First-principles data

Crystal & Space group & Functional & Result & experiment \\
\hline
ThCu2P2 & P-3m1 & HSE06 & calculated direct gap E$_g$^dir 0.98 eV; calculated band gap with SOC 0.35 eV & - \\
As$_2$CoO$_6$ & No. 162 & r2SCAN+U & calculated direct gap E$_g$^dir 3.25 eV; calculated band gap with SOC 3.16 eV & - \\
HfZr2N4 & Pnma & HSE06 & calculated direct gap E$_g$^dir 1.18 eV; calculated band gap with SOC 1.11 eV & - \\
Cd5TeS4 & I-4m2 & HSE06 & calculated direct gap E$_g$^dir 1.38 eV; calculated band gap with SOC 1.16 eV; density 4.98 g/cc; E$_{compound}$ − E$_{competing}$ phases 25 meV per atom & CdS0.8Te0.2 (alloy): optical gap 2.0 eV (film, direct allowed transition, Tauc plot); CdS0.8Te0.2 (alloy, wurtzite, P63mc): optical gap 2.0 eV (film, direct allowed transition, optical transmission) \\